Calculated properties

1. Ga2In6Se7Te, Hg on the In site (site 3 of 6) in a sheet, 1/12 substitution: r2SCAN lattice parameter a 4.029 Å, lattice parameter b 13.97 Å, thickness d from the bottommost to the topmost atom 5.402 Å, average distance from the impurity site to the 4 nearest atoms 2.732 Å, change in the in-plane area per atom 1.040 %